| formula | system | method | remark | closest Si(ads)–Ni(surf) contact [angstrom] | closest H(ads)–Ni(surf) contact [angstrom] | longest C-H bond length in the adsorbate [angstrom] | C–Si bond distance in the adsorbate [angstrom] | longest Si-H bond length in the adsorbate [angstrom] |
|---|---|---|---|---|---|---|---|---|
| SiH<sub>2</sub>CH<sub>3</sub> on Ni-terminated δ-Ni<sub>2</sub>Si(100) (b < a < c setting) with 7.6 CH<sub>3</sub> nm⁻² preadsorbed | slab area 1.05 × 10⁻¹⁴ cm² per cell | rev-vdW-DF2 | the surface itself rearranges; the layer rearranges into a higher form than its reference, and a lower one may exist; the search may have missed a lower arrangement of the layer | 2.27 | 1.62 | 1.10 | 1.89 | 1.66 |